{"compound": "YI3", "space_group": "R-3", "system": "(10-17) surface", "method": "r2SCAN+rVV10", "specific surface energy [J/m^2]": 0.2}
{"compound": "chalcopyrite InLiSe2", "space_group": "I-42d", "system": "(110) surface plane", "method": "r2SCAN meta-GGA", "specific surface energy [J/m^2]": 0.5}
{"compound": "tetragonal Ni4Ti4Ge7", "space_group": "I4/mmm", "system": "(100) surface plane, spin-restricted", "method": "r2SCAN meta-GGA", "specific surface energy [J/m^2]": 1.5}
{"compound": "orthorhombic Be2ZnTe3", "space_group": "Imm2", "system": "(312) surface plane", "method": "r2SCAN+rVV10", "specific surface energy [J/m^2]": 0.5}